Simulation summary

We ran HSE06 on Al on Hf's site next to La on Hf's site in monoclinic HfO2 in P21/c (remark: the host may rearrange around Al_Hf–La_Hf(0)) and found that its binding energy (positive if they attract) (Al_Hf(0) + La_Hf(0) → Al_Hf–La_Hf(0)) is 2.10 eV.